formula  system  theory  remark  Gibbs energy barrier at 25 °C (largest rise from the reactants or any minimum reached first) [kJ/mol]
the aqueous cleavage of the Si-O bond of Si(NH2)(OH)2-OSiH3 (a cluster model of silicon oxynitride) by H3PO4 with H3O⁺  3 further explicit waters, etchant at 1 mol/L, its parts already together, an alternative to the lowest path found, associative path  PBE0-D3(BJ)/SMD//B3LYP-D4  this method missed its lab check  64.8